DFT results

* 4-layer hexagonal (4H) form of NdInO3, P31c symmetry, under stress-free conditions: r²SCAN+rVV10 (remark: not checked against measurements; the 4H hexagonal cell is probably only metastable; the 4H hexagonal cell's phonons weren't tested) mean bond distance around Nd 2.402 Å, effective CN of Nd atoms 5.8, mean bond distance around In 2.176 Å, effective CN of In atoms 5.8